compound  symmetry  case  theory  remark  result
amorphous In-Ga-Zn-O (In:Ga:Zn = 10:1:1)  -  12 O atoms (those within 4 Å of the defect) at an O vacancy holding one H (charge -1; as H on metal; the missing O was bonded to 3 In; nearest metals In at 2.1 Å, In at 2.2 Å, In at 2.4 Å, Ga at 2.9 Å and In at 3.5 Å)  r2SCAN  not checked against measurements; a learned potential made the glass; it may ionize in a larger cell; metals trap two of the electrons, and in HSE06 such forms are almost never as stable as charge +1; includes a lasting rearrangement of the glass; without the cell's charged background, about 0.2 eV higher per unit of positive charge  mean initial-state chemical shift in O 1s binding energy with respect to the same sites in the defect-free host -0.01 eV
germanium–thallium neutral-atom pair in isolation  -  lowest electronic state obtained, classical binary collision, repulsive part of the potential only, thallium on germanium at rest, incident energy in the lab frame  scalar-relativistic r²SCAN  not checked against measurements  nuclear contribution to the stopping cross section at 381 eV 718 eV Å²; nuclear contribution to the stopping cross section at 1144 eV 1410 eV Å²; nuclear contribution to the stopping cross section at 3814 eV 2670 eV Å²; nuclear contribution to the stopping cross section at 11442 eV 4420 eV Å²
the reaction Ru(Cp)* + O* → Ru(cyclo[CCHCHCHCH])* + OH* on Ru(0001)  -  -  RPBE//rev-vdW-DF2  this method puts whole depositions too far uphill  ΔE_rxn (species adsorbed separately) 1.23 eV
wurtzite AlN  -  vacancy-oxygen pair (V_Al–O_N), charge -1, spin 1/2, about C1 symmetry, nucleus: Al with 4 N at 1.87 to 1.90 Å, 1.87 Å from the atom with the most spin  DD-PBE0 on HSE06 geometries  the isotropic part lacks core polarization  a_iso(²⁷Al) -28.2 MHz; ²⁷Al dipolar hyperfine coupling b (A∥ = a_iso + 2b) 0.99 MHz
Mo(CH2CHCH2)* → Mo* + CH2CHCH2* on the Mo(110) surface  -  -  optB88-vdW//rev-vdW-DF2  this method puts whole depositions too far uphill  ΔE_rxn (species adsorbed separately) -0.15 eV
zinc-blende SiGe  F-43m  interstitial F next to interstitial O, an ordered alloy, charge +1, atom: F with 1 Si at 1.67 Å and 1 Ge at 2.11 Å, part of the defect  HSE06 ΔSCF on r²SCAN geometries  such values missed their lab check, which had only other elements; one k-point can split like atoms by about 0.3 eV  F 1s core-level binding energy shift relative to interstitial F in charge state -1 3.27 eV
SiO2 glass with six Si atoms per OH group (represented by Si36O75H6)  -  one HF molecule  r²SCAN on r²SCAN+rVV10 geometries  not checked against measurements; the glass is a bond-switching model  solution energy at the most stable site (relative to the free gas, negative if bound, median of 5 cells) -0.59 eV
In2O3 in the amorphous phase  -  O atom (bonded to 4 In; 2.69 Å from the defect) at an O vacancy holding two H (charge 0; as two H on metals; the missing O was bonded to 4 In; nearest metals In at 1.8 Å, In at 2.4 Å, In at 2.5 Å, In at 3.1 Å and In at 3.7 Å)  HSE06 on r²SCAN geometries  such values missed their lab check; a learned potential made the glass  C_Q(¹⁷O) -1.63 MHz